r²SCAN predicts that Sc4Ru3Ag (space group R-3m) has a bulk modulus of 135 GPa.

r²SCAN predicts that SrLa2Au6 (space group P6/mmm) has a bulk modulus of 76 GPa.

r²SCAN gives Ti2RhPt9 (space group P4/mmm) a bulk modulus of 254 GPa.

r²SCAN predicts that MgPdAuSn (space group F-43m) has a bulk modulus of 106 GPa.

r²SCAN predicts that CaCu2SiSe4 (space group I-42m) has a bulk modulus of 55 GPa.

r²SCAN predicts that CaCoRu2B2 (space group Cmmm) has a bulk modulus of 177 GPa.

r²SCAN gives ScZnIn (space group P63mc) a bulk modulus of 78 GPa.

r²SCAN predicts that LaSc2Pt4Al (space group R-3m) has a bulk modulus of 108 GPa.

r²SCAN predicts that LaMg2GaSn (space group I4mm) has a bulk modulus of 56 GPa.

r²SCAN predicts that FePt3Sb8 (space group P2/m) has a bulk modulus of 102 GPa.

r²SCAN predicts that Ba5ZnGa2 (space group I4/mcm) has a bulk modulus of 18 GPa.

r²SCAN predicts that CuAlTiS4 (space group Imma) has a bulk modulus of 97 GPa.

r²SCAN predicts that Co2Pd (space group Pnma) has a bulk modulus of 192 GPa.

r²SCAN gives Y6CS5 (space group C2/m) a bulk modulus of 98 GPa.

r²SCAN gives Zr2CoCuSn2 (space group P3m1) a bulk modulus of 115 GPa.

r2SCAN+rVV10 gives K2P3 (space group Fddd) a bulk modulus of 21 GPa.

r²SCAN predicts that Fe14ZnAl (space group P4/mmm) has a bulk modulus of 163 GPa.

r²SCAN gives Ca3AuIn3Si2 (space group P-62m) a bulk modulus of 61 GPa.

r²SCAN predicts that CrRhPdPt (space group P4mm) has a bulk modulus of 212 GPa.

r²SCAN gives La6ScZn2 (space group C2/m) a bulk modulus of 34 GPa.

r²SCAN predicts that CaZnGeO4 (space group Cmcm) has a bulk modulus of 120 GPa.

r2SCAN+rVV10 predicts that C36H34CoN2O6 (space group P-1) has a bulk modulus of 15 GPa.

r²SCAN predicts that Hf3Pd4P3 (space group Pnma) has a bulk modulus of 184 GPa.

r²SCAN gives ordered Ba0.5Sr0.5Sn2 (space group P2/m) a bulk modulus of 38 GPa.